Calculated properties

Within PBEsol, PtIn2 intermetallic (Fm-3m) (+1.2% biaxial strain in the (111) plane) is found to have a wavenumber of the lowest-lying optical phonon at the Brillouin zone centre (negative if imaginary) of 132.9 cm-1.

Within HSE06, Pd5In intermetallic (P-62m) (remark: without LO-TO splitting) is found to have a highest optical phonon frequency at Γ of 205 cm-1.

Within r2SCAN+D3(BJ), Hf2VMoGa2 (P-4m2) is found to have an average volume per atom of 16.7 Å³ per atom.

Within AM05, Ge1 Ni1 Pt1 Si1 (Pmc21) is found to have a DOS within ~0.2 eV of EF of 0.254 states/eV per atom.

Ca3Zn2Ga intermetallic (P4/mmm) was studied in r²SCAN (remark: without LO-TO splitting), where its highest optical phonon frequency at Γ equals 180 cm-1.

Within LDA, BeZnTe2 (I-42d) is found to have a computed Eg of 1.87 eV.

Ag1 Br1 K2 O1 (P4/mmm) was studied in PBEsol (remark: doubtful), where its directionally averaged hole effective mass (harmonic mean) equals 1.375 m₀.

Within r2SCAN+rVV10, the yttrium selenide Y2Se3 (R-3m) is found to have an average volume per atom of 28.4 Å³ per atom.

the lutetium cobalt hydride LuCoH6 (R-3m) was studied in GAM, where its wavenumber of the lowest-lying optical phonon at the Brillouin zone centre (negative if imaginary) equals 24.73 cm-1, its mean high-frequency relative permittivity equals 8.524, its directionally averaged long-wavelength refractive index equals 2.920 and its refractive index difference ne − no equals 0.189.

Within r²SCAN, 1T-VS2 (P-3m1) is found to have a DOS within ~0.4 eV of EF of 0.538 states/eV per atom, a spin polarization ratio near the Fermi energy of 72.27 % and a largest atomic spin magnetic moment of 1.110 μ_B.

the cadmium zinc telluride Cd3ZnTe4 (Amm2) (+3% uniaxial strain along [100]) was studied in r²SCAN, where its E_strained − E_unstrained equals 3.914 meV per atom and its stress along the uniaxial loading direction (positive for tension) equals 1.238 GPa.

Within evGW0@r2SCAN, Ba3HfZr2O9 (P-3m1) (+2.25% shear strain between [0001] and [11-20]) is found to have a computed lowest direct bandgap of 5.216 eV.

B1 In2 Sb3 (P3m1) was studied in SG4, where its wavenumber of the lowest-lying optical phonon at the Brillouin zone centre (negative if imaginary) equals 19.17 cm-1.

In2NP (Pmc21) was studied in r²SCAN, where its formation energy equals -0.13 eV/atom.

Within PBEsol, the barium calcium cadmium phosphide BaCaCdP2 (Cmc21) is found to have a formation energy of -0.98 eV/atom.

Within MGGAC, the barium silver antimonide BaAgSb (P63/mmc) is found to have a computed Eg of 0.36 eV.